Crystal, Method, Remark, Result
Si (100)/LaCuOS (102), r²SCAN+rVV10, -, ideal work of separation (W_sep) 1.72 J m⁻²; minimum interfacial distance 1.74 Å; potential step due to the interface dipole 2.13 eV
Fm-3m PbS(100) on P41212 TeO2(101), r²SCAN+rVV10, -, ideal work of separation (W_sep) 0.46 J m⁻²; minimum interfacial distance 2.52 Å; potential step due to the interface dipole 0.05 eV
Ir (001)/BaO-terminated BaTiO3 (001), r²SCAN+rVV10, the interface didn't stay intact; this method failed a lab check: a work of adhesion's change between two substrates, separation work 1.17 J m⁻²; adhesion energy Wad (capped at twice the metal's surface energy) 1.17 J m⁻²; angle of contact 132 deg
Pm-3m TaIr3(100) on Fm-3m NaCl(100), r²SCAN+rVV10, this method failed a lab check: work of separation, ideal work of separation (W_sep) 0.98 J m⁻²
K (110)/ZrC (001), r²SCAN+rVV10, -, separation work 0.64 J m⁻²; adhesion energy Wad (capped at twice the metal's surface energy) 0.26 J m⁻²; angle of contact 0 deg; interface distance d_int 2.95 Å
Cd (0001)/NbB (111), r²SCAN+rVV10, -, separation work 2.03 J m⁻²; adhesion energy Wad (capped at twice the metal's surface energy) 0.92 J m⁻²; angle of contact 0 deg; interface distance d_int 2.27 Å
"AlGaAs2 (112) [zincblende (110)]/InGaP2 (100) [zincblende (110)], coincidence cell 4", r²SCAN+rVV10, -, ideal work of adhesion 1.90 J m⁻²; minimum distance across the interface 2.35 Å; interface dipole barrier -0.18 eV
fcc Co (111)/Mg (0001), r²SCAN+rVV10, -, ideal work of separation (W_sep) 2.71 J m⁻²; minimum interfacial distance 2.51 Å; Φ(Co) − Φ(Mg) 1.47 eV
P63/mmc InGaO3(10-12) on F-43m GaN(110), r²SCAN+rVV10, -, ideal work of separation (W_sep) 2.44 J m⁻²; minimum interfacial distance 1.86 Å; potential step due to the interface dipole 1.50 eV
Ag (111)/RuB2 (110), r²SCAN+rVV10, -, separation work 2.47 J m⁻²; adhesion energy Wad (capped at twice the metal's surface energy) 2.47 J m⁻²; angle of contact 7 deg; interface distance d_int 2.05 Å
I4/mmm Pt2Si(112) on R-3m PdCoO2(01-12), r²SCAN+rVV10, -, ideal work of separation (W_sep) 1.90 J m⁻²; minimum interfacial distance 1.73 Å; Φ(Pt2Si) − Φ(PdCoO2) 0.29 eV
TaNi3 (010)/NaMgAs (001), r²SCAN+rVV10, this method failed a lab check: work of separation, ideal work of separation (W_sep) 1.81 J m⁻²